First-principles data

Formula  Symmetry  Case  Theory  Result  lab value
monoclinic TaRh₃Si  C2/m, no. 12  -  DFT (r2SCAN)  calculated density 12.26 g/cm3; energy relative to the most stable decomposition products 26 meV/atom; cohesive energy 6.53 eV per atom; DOS at the Fermi level 0.48 per eV per atom  -
triclinic CuTiO₂(SeO₃)  P-1, no. 2  -  r²SCAN+rVV10  calculated density 4.45 g/cm3; cohesive energy 4.96 eV per atom  -
orthorhombic SrLaAlTcO₆  Pmma, no. 51  -  DFT (r2SCAN)  calculated density 6.34 g/cm3; energy relative to the most stable decomposition products 28 meV/atom; cohesive energy 6.26 eV per atom; DOS at the Fermi level 0.00 per eV per atom  -
tetragonal Al₂GeSb₂  P-42m, no. 111  -  r²SCAN+rVV10  calculated density 4.41 g/cm3; energy relative to the most stable decomposition products 28 meV/atom; cohesive energy 3.59 eV per atom  -
trigonal BaMn₃S₄  P3₁21, no. 152  -  DFT (r2SCAN)  calculated density 3.70 g/cm3; energy relative to the most stable decomposition products 23 meV/atom; cohesive energy 4.39 eV per atom  -
Cs8AuTl6In5  R-3c  -  r²SCAN+rVV10  calculated density 5.96 g/cm3; energy relative to the most stable decomposition products -6 meV/atom; cohesive energy 2.15 eV per atom  -
monoclinic Ti₂RuO₆  P2₁/c, no. 14  -  r²SCAN+U  calculated density 5.12 g/cm3; energy relative to the most stable decomposition products 21 meV/atom  -
hexagonal Zr₅GaBi  P-6, no. 174  spin-paired calculation  DFT (r2SCAN)  calculated density 7.75 g/cm3; cohesive energy 5.21 eV per atom; DOS at the Fermi level 0.641 per eV per atom  -
trigonal Ta₃N₂  P31m, no. 157  -  DFT (r2SCAN)  calculated density 15.46 g/cm3; energy relative to the most stable decomposition products 50 meV/atom; cohesive energy 7.80 eV per atom; DOS at the Fermi level 0.29 per eV per atom  -
monoclinic ZrO(C₂O₄)  C2/c, no. 15  -  r²SCAN+rVV10  calculated density 2.90 g/cm3; energy relative to the most stable decomposition products 105 meV/atom; cohesive energy 6.55 eV per atom  -
FeAu3As  I4/mmm  -  r²SCAN+rVV10  calculated density 13.98 g/cm3; cohesive energy 3.77 eV per atom; DOS at the Fermi level 0.387 per eV per atom  -
tetragonal PrAsSe  P4/nmm, no. 129  -  DFT (r2SCAN)  calculated density 6.61 g/cm3; energy relative to the most stable decomposition products 37 meV/atom; DOS at the Fermi level 0.14 per eV per atom  -
orthorhombic OsNbO₄  P2₁2₁2, no. 18  -  DFT (r2SCAN)  calculated density 8.75 g/cm3; energy relative to the most stable decomposition products 87 meV/atom; cohesive energy 6.31 eV per atom  -
orthorhombic GaAsO₄  Pnc2, no. 30  -  r²SCAN+rVV10  calculated density 6.23 g/cm3; cohesive energy 4.58 eV per atom  GaAsO4 (hexagonal, P3121): density 4.2 g/cm³ (calculated from X-ray cell)
Pd2HfTaSe6  P-3m1  -  r²SCAN+rVV10  calculated density 8.01 g/cm3; energy relative to the most stable decomposition products 247 meV/atom; cohesive energy 4.69 eV per atom; DOS at the Fermi level 0.58 per eV per atom  -
monoclinic K₄FeTe₃  Cc, no. 9  -  DFT (r2SCAN)  calculated density 3.13 g/cm3; energy relative to the most stable decomposition products 33 meV/atom; cohesive energy 2.82 eV per atom  -
YFe2GeSi  I4mm  -  DFT (r2SCAN)  calculated density 6.20 g/cm3; energy relative to the most stable decomposition products 8 meV/atom; cohesive energy 4.93 eV per atom; DOS at the Fermi level 0.27 per eV per atom  -
triclinic Cu₃ZrO₄  P-1, no. 2  -  DFT (r2SCAN)  calculated density 6.43 g/cm3; energy relative to the most stable decomposition products 68 meV/atom; cohesive energy 5.31 eV per atom; DOS at the Fermi level 0.08 per eV per atom  -
triclinic ordered Ba₀.₆Ca₀.₄O  P1, no. 1  -  DFT (r2SCAN)  calculated density 5.10 g/cm3; energy relative to the most stable decomposition products 52 meV/atom; cohesive energy 5.34 eV per atom  -
cubic Ac₂Co₃O₉  I23, no. 197  -  DFT (r2SCAN)  calculated density 7.31 g/cm3; energy relative to the most stable decomposition products 41 meV/atom; cohesive energy 5.38 eV per atom  -
orthorhombic Sc₃PtC₄  Immm, no. 71  -  DFT (r2SCAN)  calculated density 6.67 g/cm3; energy relative to the most stable decomposition products 71 meV/atom; cohesive energy 6.60 eV per atom; DOS at the Fermi level 0.17 per eV per atom  -
tetragonal Mn₂CoZn  P4/nmm, no. 129  -  DFT (r2SCAN)  calculated density 7.45 g/cm3; energy relative to the most stable decomposition products -1 meV/atom; cohesive energy 3.35 eV per atom; DOS at the Fermi level 0.20 per eV per atom  -
rhombohedral Bi₂O₃  R3m, no. 160  -  DFT (r2SCAN)  calculated density 6.19 g/cm3; energy relative to the most stable decomposition products 326 meV/atom; cohesive energy 3.58 eV per atom  Bi2O3 (P21/c): cohesive energy 1735.6 kJ/mol (298 K, standard enthalpy of atomisation); Bi2O3 (α, P21/c): density 9.2 g/cm³ (directly measured density)
KRuO3  R-3  -  DFT (r2SCAN)  calculated density 4.29 g/cm3; energy relative to the most stable decomposition products 31 meV/atom; cohesive energy 4.53 eV per atom  -
monoclinic Sc₂ZrTe₅  C2/m, no. 12  spin-paired calculation  r²SCAN+rVV10  calculated density 5.54 g/cm3; cohesive energy 4.63 eV per atom; DOS at the Fermi level 0.031 per eV per atom  -
Sr7Al2Cr2Ti4Si2O17  I4/mmm  -  DFT (r2SCAN)  calculated density 4.79 g/cm3; energy relative to the most stable decomposition products 82 meV/atom; cohesive energy 5.92 eV per atom; DOS at the Fermi level 0.02 per eV per atom  -
trigonal Li₇CdMn₆S₇Br₇  P3, no. 143  -  r²SCAN+U+rVV10  calculated density 3.22 g/cm3; energy relative to the most stable decomposition products 64 meV/atom  -
tetragonal Sr₂CuSbO₆  I4/m, no. 87  -  r²SCAN+U  calculated density 6.20 g/cm3; energy relative to the most stable decomposition products 56 meV/atom  -
rhombohedral AgNbO₃  R-3, no. 148  -  DFT (r2SCAN)  calculated density 6.12 g/cm3; energy relative to the most stable decomposition products 11 meV/atom; cohesive energy 5.65 eV per atom  AgNbO3 (perovskite type): density 6.782 g/cm³ (X-ray cell volume)
K42Ag10MnTe27  C2  -  DFT (r2SCAN)  calculated density 3.01 g/cm3; energy relative to the most stable decomposition products 81 meV/atom; cohesive energy 2.58 eV per atom  -
ZnTaN2  Immm  -  DFT (r2SCAN)  calculated density 6.97 g/cm3; energy relative to the most stable decomposition products 200 meV/atom; cohesive energy 5.45 eV per atom  -
monoclinic Cu₂TaO₃  P2, no. 3  -  DFT (r2SCAN)  calculated density 7.54 g/cm3; energy relative to the most stable decomposition products 42 meV/atom; cohesive energy 5.93 eV per atom; DOS at the Fermi level 0.05 per eV per atom  -